Formula & Space group & Functional & Mean distance from Au to its 2 nearest neighbours [Å] & Mean distance from Ag to its 2 nearest neighbours [Å] \\
\hline
K$_{4}$AgAuP$_{2}$ & C2/m, no. 12 & GGA-PBEsol & 2.394 & 2.423 \\
In$_{2}$AgAu$_{5}$O$_{4}$ & Pm, no. 6 & GGA-PBE & 2.065 & 2.134 \\